| compound | space group | case | method | remark | result |
|---|---|---|---|---|---|
| ordered WS$_{1.5}$Se$_{0.5}$ | - | isolated sheet, uniaxial ε = +4% along the shortest lattice translation | Stillinger-Weber (force field) | - | energy relative to the unstrained cell 16.64 meV/atom; uniaxial stress, positive in tension 4.468 N/m |
| polar orthorhombic O$_2$Zr | - | +2.4% strain along [001], no Poisson relaxation | PBEsol | - | energy relative to the unstrained cell 6.949 meV/atom; uniaxial stress, positive in tension 8.755 GPa |
| KLaSn2O6 | P4/mmm | +2.4% biaxial strain in the (001) plane, other dimensions held | PBEsol | - | energy relative to the unstrained cell 16.37 meV/atom; mean in-plane stress, positive in tension 7.692 GPa |
| Cd$_3$STe$_2$ | Cm | +1.2% isotropic strain within the (001) plane | PBE | - | energy relative to the unstrained cell 1.753 meV/atom; mean in-plane stress, positive in tension 0.799 GPa |
| C15 MgZn$_2$ | - | -2% isotropic strain within the (001) plane | PBEsol | doubtful | energy relative to the unstrained cell 7.155 meV/atom |
| hcp Fe | P63/mmc | -1.5% uniaxial strain along [11-20] | PET-OMAD-S (machine-learned potential) | - | energy relative to the unstrained cell 3.486 meV/atom; uniaxial stress, positive in tension -7.648 GPa |
| LaNdO$_3$ | P3m1 | +1% biaxial strain parallel to (0001), zero out-of-plane strain | SevenNet-0+D3(BJ) (machine-learned potential) | - | energy relative to the unstrained cell 3.062 meV/atom; mean in-plane stress, positive in tension 3.027 GPa |
| Na$_2$O$_4$Se | Fddd | uniaxial strain ∥ [001]: +1.6% | PBE | - | energy relative to the unstrained cell 0.784 meV/atom; uniaxial stress, positive in tension 1.174 GPa |
| Hf$_2$N | P4$_2$/mnm | +2.4% isotropic strain within the (110) plane | PET-OMat-S (machine-learned potential) | - | energy relative to the unstrained cell 16.91 meV/atom; mean in-plane stress, positive in tension 7.612 GPa |
| ordered MgIn$_{0.5}$Ga$_{1.5}$O$_4$ | R$\bar{3}$m | +1.6% isotropic strain within the (0001) plane | MACE-MPA-0 (machine-learned potential) | - | energy relative to the unstrained cell 5.485 meV/atom; mean in-plane stress, positive in tension 4.723 GPa |
| thenardite (Na2SO4) | Fddd | +3% biaxial strain in the (001) plane | PBEsol | - | energy relative to the unstrained cell 5.024 meV/atom; mean in-plane stress, positive in tension 2.117 GPa |
| Al$_5$Ni$_3$ | P4/mmm | -1% isotropic strain within the (001) plane | EAM (force field) | doubtful: it relaxed to a cell whose proportions differ from the given one's by over 8% | energy relative to the unstrained cell 0.789 meV/atom; mean in-plane stress, positive in tension -1.049 GPa |
| Sc2InN3 | I4/mmm | -0.5% biaxial strain in the (001) plane | PET-MAD-S 1.6 (machine-learned potential) | - | energy relative to the unstrained cell 0.683 meV/atom; mean in-plane stress, positive in tension -1.885 GPa |
| CdO$_6$Sn$_5$ | Pmm2 | +0.5% isotropic strain within the (001) plane | PBE+D3(BJ) | - | energy relative to the unstrained cell 0.269 meV/atom; mean in-plane stress, positive in tension 0.681 GPa |
| rock-salt LaN | Fm-3m | +2.4% uniaxial strain along [001] | PBEsol | - | energy relative to the unstrained cell 5.017 meV/atom; uniaxial stress, positive in tension 3.894 GPa |
| Cu$_6$GeZn | P$\bar{6}$m2 | +2% strain along [0001], no Poisson relaxation | PET-OMAD-S (machine-learned potential) | - | energy relative to the unstrained cell 3.217 meV/atom; uniaxial stress, positive in tension 4.132 GPa |
| ordered Ga$_{0.8}$Al$_{0.2}$P$_{0.2}$As$_{0.8}$ | Cm | +1.5% isotropic strain within the (001) plane | PET-OMat-S+D3(BJ) (machine-learned potential) | - | energy relative to the unstrained cell 4.102 meV/atom; mean in-plane stress, positive in tension 1.903 GPa |
| NbO$_8$Ti$_3$ | C2/m | +2.4% biaxial strain parallel to (001), zero out-of-plane strain | PBEsol | - | energy relative to the unstrained cell 19.39 meV/atom; mean in-plane stress, positive in tension 11.58 GPa |
| ordered Hg$_2$Sn$_{0.5}$Ge$_{0.5}$Se$_4$ | C2 | uniaxial strain ∥ [010]: +1.2% | PET-OMAD-S (machine-learned potential) | - | energy relative to the unstrained cell 0.348 meV/atom; uniaxial stress, positive in tension 0.366 GPa |
| RhRu$_3$ | P$\bar{6}$m2 | -1.5% isotropic strain within the (0001) plane | PET-MAD-S 1.6 (machine-learned potential) | - | energy relative to the unstrained cell 11.07 meV/atom; mean in-plane stress, positive in tension -9.082 GPa |
| ordered CdS$_{0.5}$Se$_{0.5}$ | P3m1 | +2.4% biaxial strain parallel to (10$\bar{1}$0), zero out-of-plane strain | PET-OMat-S (machine-learned potential) | - | energy relative to the unstrained cell 10.39 meV/atom; mean in-plane stress, positive in tension 2.352 GPa |
| In4Te2SeS | P3m1 | +1.5% biaxial strain in the (0001) plane | PBE+D3(BJ) | - | energy relative to the unstrained cell 2.684 meV/atom; mean in-plane stress, positive in tension 0.906 GPa |
| Hg4Te3Se | P-43m | +1.6% uniaxial strain along [110] | Stillinger-Weber (force field) | - | energy relative to the unstrained cell 1.089 meV/atom; uniaxial stress, positive in tension 0.656 GPa |
| Cu$_2$Mg | I4/mmm | +3% strain along [100], no Poisson relaxation | WC | doubtful | energy relative to the unstrained cell 3.215 meV/atom |